* Si(100)-p(2×2) (clean, buckled dimers), surface Si atom (bonded to 3 Si, and to As of the adsorbate; 0.5 Å below the adsorbate-free surface's top heavy atom) beside intact adsorbed AsH3, areal coverage of 0.85 per square nanometer: r2SCAN ΔSCF on r2SCAN+rVV10 geometries (remark: its lab check passed, but had no case like this; at best metastable, as a reacted form is lower) EB(Si 2p3/2) (adsorbate-free surface E_vac = 0, calibrated to one experimental line) 104.88 eV, Si 2p3/2 relative binding energy (substrate line set to zero) 0.63 eV, ΔBE_initial(Si 2p3/2) vs. substrate peak 0.55 eV, final-state contribution to the Si 2p3/2 core-level shift relative to the substrate peak 0.08 eV